Calculated properties

Formula & Symmetry & System & Method & Remark & Result \\
\hline
the gas-phase dissociative ionization e⁻ + TiCp2Me → TiCpMe⁺ + Cp + 2 e⁻ & - & - & B2GP-PLYP-D3(BJ)//ωB97X-D3(BJ) & not checked against measurements & thermodynamic threshold energy at 0 K 10.32 eV \\
AlH$_{3}$* → AlH$_{2}$* + H* on Cu(111) & - & - & harmonic transition-state theory on r2SCAN+rVV10//rev-vdW-DF2 & the same calculation in rev-vdW-DF2 missed its lab check on barriers & 200 °C forward rate constant, log10(k/s⁻¹) 13.0; 300 °C forward rate constant, log10(k/s⁻¹) 13.0; 400 °C forward rate constant, log10(k/s⁻¹) 13.0; log10 of the reverse reaction rate per site in s⁻¹ at unit coverages and 300 °C 12.1; log₁₀ of the surface reaction probability per collision from the gas phase at 300 °C 0.0 \\
β-ZrF$_{4}$($\bar{1}$11) slab & - & reaction Zr(py)* + pyridine(g) → Zr(py)2* (py = pyridine) at a top Zr atom (originally bonded to 6 F), surface unit cell of 1.80 nm² & rev-vdW-DF2//r2SCAN+rVV10 & not checked against measurements; a state may be metastable & reaction energy for uptake of the ligand -0.90 eV \\
the second transition state in the aqueous cleavage of the Ge-Sn bond of GeH2(OH)-SnH3 (a cluster model of GeSn) by water & - & 3 further explicit waters, in pure water, direct path with no adduct; at this point: H transfer & ωB97M-V/SMD//B3LYP-D4 & - & central Ge atomic charge (IAO) 1.17 e; partial charge on the leaving tin from intrinsic atomic orbital analysis 0.13 e \\
pristine NiSi(010) in the Pnma setting with b as the smallest lattice parameter & - & surface Ni atom (bonded to 6 Si, and to N of the adsorbate; 1.7 Å below the adsorbate-free surface's top heavy atom) beside adsorbed atomic N, adsorbed at a surface density of 0.89 × 10¹⁴ per cm² & r2SCAN ΔSCF on r2SCAN+rVV10 geometries & its lab check passed, but had no case like this; the thin slab distorts; the surface is metastable, as it has a lower form & Ni 2p3/2 chemical shift referenced to the substrate's own Ni 2p3/2 line -0.43 eV; initial-state contribution to the substrate-referenced nickel 2p3/2 binding-energy shift -0.41 eV; relaxation contribution to the Ni 2p3/2 chemical shift with respect to the substrate peak -0.02 eV \\
CuAu-I ordered InGaAs2 & P-4m2 & Si on Ga's site next to a vacancy of Ga, an ordered alloy, in its lowest form at each charge & DFT-r2SCAN & not checked against measurements & algebraically smallest eigenvalue of P$_{ij}$, the elastic dipole tensor, in the -1 charge state with E$_{F}$ at the valence-band edge (positive if the crystal expands) -9.9 eV; elastic dipole P$_{mid}$ (intermediate eigenvalue, positive for outward expansion of the crystal), charge -1, E$_{F}$ = VBM -6.6 eV; elastic dipole tensor, max. principal value (q = -1, E$_{F}$ at VBM, > 0 for expansion) -4.6 eV \\
a-WO$_{3}$ with 4.1 OH/nm² (W native oxide model) & - & MoCl5 adsorbed, A = 1.46 nm², P = 10 Pa & transition-state theory on HSE06-D3(BJ)//r2SCAN+rVV10 & not checked against measurements; one patch of a glass that a learned potential made & log10 of the equilibrium fractional coverage of the molecular (non-dissociated) precursor state at 250 °C, ignoring its reactions -1.0 \\
(010) 180° DW in polar Pca21-phase HfO$_{2}$ & - & with the tetragonal pattern kept and the polar layers in register & DFT-PBEsol & not checked against measurements & σ$_{DW}$ 394.4 mJ/m²; E$_{b}$ for moving the whole wall by one step via oxygen crossing the cation plane 543.8 mJ/m²; ΔP across the wall, with O crossing the cation plane 135.6 μC/cm² \\
monoclinic ZrO$_{2}$ & - & $\mathrm{Bi_{Zr}}$ & r2SCAN with HSE06 band edges & spin-orbit coupling matters here, and is left out; the host's gap may be too narrow; this method missed its lab check & (+/-) thermodynamic transition level above the valence band edge 1.98 eV; (+/-) thermodynamic transition level below the conduction band edge 3.23 eV \\
CH$_{3}$CCHCC/Mo(321) adsorption system & - & - & optB88-vdW//rev-vdW-DF2 & the same calculation in rev-vdW-DF2 missed its lab check & E$_{form}$ using CH$_{4}$ gas and H$_{2}$ gas as references 3.55 eV \\
scandium rhodium boride (Sc$_{3}$Rh$_{5}$B$_{2}$) & P4/mbm & r2SCAN-optimized geometry & HSE06 + Boltzmann transport with a constant mean free path & the same calculation in r2SCAN missed its lab check; so anisotropic that a polycrystal's value can lie far from the mean & low-field Hall coefficient R$_{0}$ for H ∥ a at T = 295 K 7.81 ×10⁻¹⁰ m³/C; ordinary weak-field Hall coefficient at 295 K with the field along the c axis (negative for electron-like carriers) 17.4 ×10⁻¹⁰ m³/C; orientation-averaged normal Hall coefficient at 295 K (low field, negative for n-type conduction) 11.0 ×10⁻¹⁰ m³/C \\
reactant complex of the gas-phase reaction Ru(cyclo[CHCHCHCHN])(EtCp) + Si(OH)(NH2)3 → Ru(OSi(NH2)3)(EtCp) + cyclo[CHCHCHCHNH] & - & singlet; second reactant: a molecular model of a silanol on nitride; surface modeled: silicon nitride & r2SCAN-D4//ωB97X-D3(BJ) & not checked against measurements & relative enthalpy at 298 K (vs. separated reactants) -45.0 kJ/mol \\
alpha-quartz SiO$_{2}$ & P3$_{2}$21 & $\mathrm{Ge_{Si}}$–$\mathrm{C_{O}}$ center, charge -1, spin 1/2, about C1 symmetry, nucleus: Ge with 3 O at 1.78 Å and 1 C at 1.82 Å, part of the defect, 1.82 Å from the atom with the most spin & PBEsol on HSE06 geometries & - & nuclear quadrupole coupling constant C$_{Q}$ of ⁷³Ge 68.8 MHz; net spin within the atom's Voronoi cell 0.035 electrons \\
CH$_{3}$CHCH adsorbate on the Al/Ni-terminated NiAl(110) facet & - & - & rev-vdW-DF2 & - & shortest adsorbate-to-substrate C–Al bond distance 1.98 Å; shortest adsorbate-to-substrate C–Ni bond distance 2.11 Å; length of the longest C-H bond within the adsorbed species 1.14 Å; longest carbon-carbon bond length in the adsorbate 1.50 Å \\
diamond-cubic Ge & - & $\mathrm{H_{i}}$, net charge +1 per defect, number density 1 x 10^20/cm^3, scattering by free charge carriers excluded & HSE06 (partly with r2SCAN force constants) + T-matrix and Boltzmann transport & the same calculation in r2SCAN missed its lab check on dopants that give free carriers; rough, as an atom is too loosely held to be harmonic & lattice thermal conductivity κ$_{L}$ at 300 K with the defect modeled as a massless force-constant perturbation 57.1 W m⁻¹ K⁻¹ \\
bare amorphous InGaZnO4 & - & Cl atom (bonded to Cl, and to Zn of the surface) of intact adsorbed Cl2, coverage 0.86 per nm² & r2SCAN+rVV10 & one small patch, and a learned potential made the glass; partly dissociated, with a bond stretched by over 18%; at best metastable, as a reacted form is lower & length of the Cl–Cl bond 2.37 Å; bond length between adsorbate Cl and surface Zn 2.40 Å; height relative to the topmost heavy atom of the surface before adsorption 0.6 Å \\
indium gallium oxide (amorphous, 3 In per 1 Ga) & - & H atom (neighbours Ga at 1.58 Å (which has 3 O), In at 1.94 Å (5 O); nearest O at 2.50 and 2.75 Å) at an O vacancy holding one H (charge -1; as H on metal; the missing O was bonded to 1 In and 2 Ga; nearest metals Ga at 1.8 Å, In at 2.0 Å, Ga at 2.7 Å, Ga at 3.0 Å and Ga at 3.5 Å) & DFT-r2SCAN & such values missed their lab check, which had only other elements; a learned potential made the glass; it may ionize in a larger cell; metals trap two of the electrons, and in HSE06 such forms are almost never as stable as charge +1 & ²H quadrupolar coupling constant (C_Q) 0.094 MHz; asymmetry parameter η of the electric field gradient tensor 0.19 \\
RhSi & Pnma & free-standing 0.75 nm diameter [010] nanowire, 10 atoms per repeat, as Rh5Si5 & PBEsol on rescaled r2SCAN geometries & functionals differ widely on its moments; its moments gain little, and may vanish with more k-points & N(E$_{F}$) 0.589 states/(eV atom) \\
non-crystalline Al$_{2}$O$_{3}$ with 7.2 surface OH groups per square nanometer & - & reaction [C4H7O2]* + MoCl5 → Cl* + [C4H7O2]MoCl4* at a full inhibitor layer of butanoic acid (bound by nPrCOOH + OH* → C4H7O2* + H2O; 4.5 per nm²), less one molecule per cell,, 1.11 nm² surface unit cell & optB88-vdW//r2SCAN+rVV10 & not checked against measurements; an unconfirmed saddle; one patch of a glass that a learned potential made; the reference layer relaxed to a lower form; the slab has a lower form & transition-state energy relative to the separated reactants 0.24 eV; barrier height measured from the adsorbed state 1.80 eV \\
amorphous MoO3 with 4.1 OH per nm² (a model of molybdenum's native oxide) & - & reaction O-H* + Ru(dmpd)2 → O-Ru(dmpd)* + Hdmpd (Ru(dmpd)2 = bis(2,4-dimethylpentadienyl)ruthenium), 1.46 nm² cell & r2SCAN+rVV10 & this method missed its lab check on barriers; a structure isn't fully relaxed; from a constrained structure, not a true saddle; includes a surface proton's move; its electronic state is in doubt; one patch of a glass that a learned potential made & barrier height measured from the adsorbed state 1.60 eV \\
polar orthorhombic (Pca21) ZrO2 with N on 3.12% of the anion sites and H on 3.12% of the anion sites & - & stress-free, Zr32O60N2H2 cell & r2SCAN+rVV10 & - & Z*(Zr), mean 5.34 e; Z*(O), mean -2.70 e; Z*(N), mean -3.35 e; Z*(H), mean -1.01 e \\
gaseous LuBr & - & name: lutetium monobromide & r2SCAN-D4//ωB97X-D3(BJ) & not checked against measurements; includes a large, rough spin-orbit shift & vertical EA 0.59 eV \\
Hf$_{0.5}$Zr$_{0.5}$O$_{2}$:Al (Pca2₁, 6.25% cation-site substitution, 1.56% of O sites vacant for charge balance) & - & coherent with the (001) plane of the polar phase at -1% biaxial strain, in its own most stable orientation, one SQS supercell (Hf$_{15}$Zr$_{15}$Al$_{2}$O$_{63}$) & HSE06 on r2SCAN+rVV10 geometries & not checked against measurements & ΔE$_{HOMO}$ relative to the polar Pca2_1 film, aligned at the anions 0.00 eV; ΔE$_{CBM}$ vs polar Pca21 film (anion alignment) 0.00 eV \\
gaseous GeCp & - & name: (cyclopentadienyl)germanium & ωB97M-V//ωB97X-D3(BJ) & not checked against measurements & IP_ad 4.95 eV \\